Computed values

Fe$_{5}$Cu (#65) by r²SCAN → lightness (L*) 78, CIE 1976 a* coordinate 1, CIELAB b* 4, C* value in CIELAB color space 4
Pd$_{2}$PtAgAu$_{4}$ (#123) by r²SCAN → lightness (L*) 80, CIE 1976 a* coordinate 4, CIELAB b* 7, C* value in CIELAB color space 8